r2SCAN+rVV10 shifted to the HSE06 gap gives anticotunnite Rb2S an a-axis refractive index at 589 nm of 1.93, a real part of the refractive index for E ∥ b at 589 nm of 1.93 and a refractive index nc at 589 nm of 1.95.
r2SCAN+rVV10 shifted to the HSE06 gap gives Cs3VS4 (Pnma) an a-axis refractive index at 589 nm of 2.26, a real part of the refractive index for E ∥ b at 589 nm of 2.28 and a refractive index nc at 589 nm of 2.26.
r2SCAN+U shifted to the HSE06 gap gives Mn3O4F2 (P1) a principal index of refraction at λ = 589 nm with vibration direction 37° from c of 2.62, an index of refraction at 589 nm along a principal axis tilted 22° from a of 2.64 and a real part of the refractive index at 589 nm with the electric field 48° off the b axis of 2.85.
r2SCAN+U shifted to the HSE06 gap predicts that PbMnIrO6 (lead manganese iridium oxide) (P-31c, trigonal) has an ordinary refractive index at 589 nm of 2.80 and a refractive index nc at 589 nm of 1.41.
r2SCAN shifted to the HSE06 gap gives hexagonal La(OH)3 an ordinary refractive index at 589 nm of 1.75 and a refractive index nc at 589 nm of 1.78. As measured, it has a refractive index of 1.74 (at 589 nm, in the basal plane) and a refractive index of 1.768 (at 589 nm, along c).
r2SCAN+rVV10 shifted to the HSE06 gap gives C17H12N2O3 (Cc, monoclinic) a principal index of refraction at λ = 589 nm with vibration direction 34° from c of 1.63, a real part of the refractive index for E ∥ b at 589 nm of 2.01 and an index of refraction at 589 nm along a principal axis tilted 18° from a of 2.38.
r2SCAN shifted to the HSE06 gap predicts that RbNa2NbO4 (I-42m) has an ordinary refractive index at 589 nm of 1.73 and a refractive index nc at 589 nm of 1.74.
r2SCAN+rVV10 shifted to the HSE06 gap predicts that C6H6N2O2 (P21/c, monoclinic) has a principal index of refraction at λ = 589 nm with vibration direction 19° from c of 1.58, a real part of the refractive index for E ∥ b at 589 nm of 2.18 and an index of refraction at 589 nm along a principal axis tilted 52° from a of 2.96.
r2SCAN+rVV10 shifted to the HSE06 gap gives Rb3Ba2US6 (rubidium barium uranium sulfide) (C2/m, monoclinic) a RI (λ = 589 nm, ⊥ ab plane) of 2.07, a real part of the refractive index for E ∥ b at 589 nm of 2.14 and an a-axis refractive index at 589 nm of 2.15.
r2SCAN+U+rVV10 shifted to the HSE06 gap predicts that Na2VBr4 (sodium vanadium bromide) (Cmmm, orthorhombic) has an a-axis refractive index at 589 nm of 1.76, a real part of the refractive index for E ∥ b at 589 nm of 1.77 and a refractive index nc at 589 nm of 1.79.
r2SCAN shifted to the HSE06 gap gives AcBiTiO6 (actinium bismuth titanium oxide) (P-31c, trigonal) an ordinary refractive index at 589 nm of 2.27 and a refractive index nc at 589 nm of 2.09.
r2SCAN+rVV10 shifted to the HSE06 gap gives Ag2AtF·H2O (P21) a RI (λ = 589 nm, ⊥ ab plane) of 2.19, a real part of the refractive index for E ∥ b at 589 nm of 2.61 and an a-axis refractive index at 589 nm of 2.84.
r2SCAN shifted to the HSE06 gap predicts that KSr2F6 (potassium strontium fluoride) (Immm, orthorhombic) has an a-axis refractive index at 589 nm of 1.42, a real part of the refractive index for E ∥ b at 589 nm of 1.57 and a refractive index nc at 589 nm of 1.41.
r2SCAN+rVV10 shifted to the HSE06 gap gives C13H17BrO5S (P21) a real part of the refractive index for E ∥ b at 589 nm of 1.62, an index of refraction at 589 nm along a principal axis tilted 51° from a of 1.74 and a principal index of refraction at λ = 589 nm with vibration direction 37° from c of 1.76.
r2SCAN shifted to the HSE06 gap predicts that K3VMo3O13·2H2O (C2/m, monoclinic) has a real part of the refractive index for E ∥ b at 589 nm of 1.97, an index of refraction at 589 nm approximately perpendicular to the bc-plane of 1.99 and a principal index of refraction at λ = 589 nm with vibration direction 4° from c of 2.00.
r2SCAN shifted to the HSE06 gap predicts that TlCrPuO6 (P-31c) has an ordinary refractive index at 589 nm of 3.31 and a refractive index nc at 589 nm of 2.79.
r2SCAN+rVV10 shifted to the HSE06 gap predicts that Rb3As2Br6Cl3 (P-3m1) has an ordinary refractive index at 589 nm of 2.36 and a refractive index nc at 589 nm of 2.34.
r2SCAN+rVV10 shifted to the HSE06 gap gives C2H6KN4O4P (Fdd2, orthorhombic) an a-axis refractive index at 589 nm of 1.65, a real part of the refractive index for E ∥ b at 589 nm of 1.70 and a refractive index nc at 589 nm of 1.58.
r2SCAN shifted to the HSE06 gap gives PbBi6O4(PO4)4 (P-1, triclinic) a real part of the refractive index at 589 nm with the electric field 31° off the b axis of 2.06, a principal index of refraction at λ = 589 nm with vibration direction 20° from c of 2.11 and an index of refraction at 589 nm along a principal axis tilted 61° from a of 2.12.
r2SCAN+rVV10 shifted to the HSE06 gap predicts that YI2 (R3m) has an ordinary refractive index at 589 nm of 3.17 and a refractive index nc at 589 nm of 2.43.
r2SCAN shifted to the HSE06 gap predicts that α-K3NiO2 has an ordinary refractive index at 589 nm of 1.80 and a refractive index nc at 589 nm of 1.72.
r2SCAN shifted to the HSE06 gap gives Y(OH)2F (P21/m, monoclinic) a principal index of refraction at λ = 589 nm with vibration direction 54° from c of 1.67, an index of refraction at 589 nm along a principal axis tilted 25° from a of 1.68 and a real part of the refractive index for E ∥ b at 589 nm of 1.68.
r2SCAN+rVV10 shifted to the HSE06 gap gives RbPaSe2Cl (P21/m, monoclinic) an index of refraction at 589 nm along a principal axis tilted 18° from a of 1.98, a principal index of refraction at λ = 589 nm with vibration direction 31° from c of 2.10 and a real part of the refractive index for E ∥ b at 589 nm of 2.25.
r2SCAN shifted to the HSE06 gap gives Bi2(SO4)3 (C2/c, monoclinic) a principal index of refraction at λ = 589 nm with vibration direction 22° from c of 1.77, a real part of the refractive index for E ∥ b at 589 nm of 1.78 and an index of refraction at 589 nm along a principal axis tilted 13° from a of 1.80.